Q: What does r2SCAN+rVV10 give for Rb2TlGaBr4 (P2/m)?
A: The E_form is -1.3 eV per atom.

Q: What does DFT (r2SCAN) give for Sc4IrCu2Ga (R-3m)?
A: The Sc–Ir nearest-neighbor distance is 2.74 Å, the Sc–Cu nearest-neighbor distance is 2.77 Å and the Sc–Ga nearest-neighbor distance is 2.85 Å.

Q: What does DFT (r2SCAN) give for Ni2AgIn2 (P4/mbm, tetragonal)?
A: The Drude plasma energy ħΩ_p is 5.04 eV, the Fermi-surface rms average of vF is 6.07 ×10⁵ m/s, the figure of merit ρ0λ is 12.5 ×10⁻¹⁶ Ω m², the ħω_p,min is 4.60 eV, the maximum plasma frequency is 5.82 eV and the product of resistivity and electron mean free path along the most favourable axis is 8.45 ×10⁻¹⁶ Ω m².

Q: What does r2SCAN+rVV10 give for PbIn2Br6 (R3, rhombohedral)?
A: The E above hull is 30 meV per atom, the energy of cohesion is 2.86 eV per atom, the density ρ is 5.25 g cm⁻³ and the spin-orbit-corrected formation energy per atom is -0.903 eV per atom.